Calculations on the orthorhombic nickel diantimonide(010) surface [No. 58] (Sb-terminated, with Ni beneath) with DFT-r2SCAN yield a specific surface energy of 0.85 J/m^2.
Calculations on the hexagonal Gd3MnAlS7(12-30) surface [No. 173] (terminated by 2 S, with S beneath) with DFT-r2SCAN yield a specific surface energy of 0.76 J/m^2.
With DFT-r2SCAN, we obtain for the (100) surface of Mg2AsN3 [Cmc21] (ending in Mg over N) a specific surface energy of 1.49 J/m^2.
With DFT-r2SCAN, we obtain for the (010) surface of TmNiB4 [Pbam] (ending in 2 B over Tm) a specific surface energy of 2.92 J/m^2.
With r²SCAN+U+rVV10, we obtain for the monoclinic MnC2O4·2H2O(20-1) surface (terminated by 2 H, with O and MnC2O4 beneath) a specific surface energy of 0.43 J/m^2.
With DFT-r2SCAN, we obtain for the (01-12) surface of MgSn(BO3)2 [R-3] (ending in half a plane of B2O2 over 2 O) a specific surface energy of 1.11 J/m^2.
Calculations on the (102) surface of LaPdAsO [P4/nmm] (ending in PdO over As) with DFT-r2SCAN yield a specific surface energy of 0.70 J/m^2.
Calculations on the monoclinic titanium(III) borate(111) surface [No. 15] (O-terminated, with TiBO beneath) with r²SCAN+U yield a specific surface energy of 0.96 J/m^2.
With DFT-r2SCAN, we obtain for the rhombohedral sodium lutetium sulfide(10-11) surface [No. 166] (terminated by a half-occupied layer of Na, with S beneath) a specific surface energy of 0.79 J/m^2.
Calculations on the 4H-zinc monosulfide(21-30) surface (terminated by a half-occupied layer of Zn2S2, with ZnS beneath) with DFT-r2SCAN yield a specific surface energy of 0.65 J/m^2.
With DFT-r2SCAN, we obtain for the orthorhombic Ca3Au3In(001) surface [No. 62] (CaAu-terminated, with Au beneath) a specific surface energy of 0.85 J/m^2.
With DFT-r2SCAN, we obtain for the orthorhombic ZrWMo(011) surface [No. 74] (terminated by a half-occupied layer of W, with Zr beneath) a specific surface energy of 3.14 J/m^2.
With DFT-r2SCAN, we obtain for the (120) surface of Cu2MnGeS4 [Pmn21] (ending in CuS over MnS and S) a specific surface energy of 0.34 J/m^2.
Calculations on the (100) surface of MgTa2N4 [Cmcm] (ending in 0.5 N (out of MgTa2N4) over MgTa2N3.5 (out of MgTa2N4) and MgTa2N4) with DFT-r2SCAN yield a specific surface energy of 2.16 J/m^2.
Calculations on the monoclinic lanthanum orthotantalate(110) surface [No. 15] (LaO-terminated, with O beneath) with DFT-r2SCAN yield a specific surface energy of 1.06 J/m^2.
Calculations on the (310) surface of Cd2ZnTe2Se [Cmc21] (ending in CdTe over CdZnTeSe) with r²SCAN+rVV10 yield a specific surface energy of 0.38 J/m^2.
With r²SCAN+U, we obtain for the monoclinic Sc2CrF8(010) surface [No. 12] (terminated by 2 F, with Sc2CrF4 beneath) a specific surface energy of 0.47 J/m^2.
With r²SCAN+rVV10, we obtain for the rock-salt strontium monotelluride(110) surface [No. 225] (SrTe-terminated, with SrTe beneath) a specific surface energy of 0.76 J/m^2.
Calculations on the hexagonal Nb2RhAl3(10-10) surface [No. 194] (Nb2Al-terminated, with 2 Al beneath) with DFT-r2SCAN yield a specific surface energy of 1.98 J/m^2.
Calculations on the orthorhombic PuWC2(101) surface [No. 62] (Pu-terminated, with C beneath) with DFT-r2SCAN yield a specific surface energy of 2.04 J/m^2.
With DFT-r2SCAN, we obtain for the rhombohedral Zr3Pd4(11-20) surface [No. 148] (terminated by a half-occupied layer of Pd, with Zr beneath) a specific surface energy of 1.64 J/m^2.
Calculations on the rhombohedral GaRhO3(01-12) surface [No. 148] (terminated by 2 O, with Ga beneath) with DFT-r2SCAN yield a specific surface energy of 1.54 J/m^2.
Calculations on the (10-10) surface of LaIr3B2 [P6/mmm] (ending in half a plane of LaIr over B) with DFT-r2SCAN yield a specific surface energy of 2.27 J/m^2.
With DFT-r2SCAN, we obtain for the monoclinic Ba3Si4P6(011) surface [No. 11] (terminated by 2 Ba, with Si beneath) a specific surface energy of 0.61 J/m^2.